Computed values

crystal & symmetry & method & ρλ figure of merit along the worst transport axis [×10⁻¹⁶ Ω m²] \\
\hline
ErAuIn & P$\bar{6}$2m & r²SCAN & 72.2 \\